* Sc₄Pt₂PdNi (space group R3̄m), under 4 GPa: r²SCAN electronic DOS in a window of about ±0.2 eV centered on the Fermi energy 0.595 states/eV per atom